Simulation summary

* Cs2RhCl6 (Fm-3m): r²SCAN+rVV10 magnetization 0.045 T
* La4CuMn3O12 (P-1, No. 2): r²SCAN+U magnetization 0.49 T, electron spin polarisation at ε_F 100 %
* Sc5CoPd4 (P4/mmm, No. 123): r²SCAN magnetization 0.035 T, electron spin polarisation at ε_F 4 %
* SrEu(CN2)Cl2 (Cm, No. 8): r²SCAN magnetization 0.56 T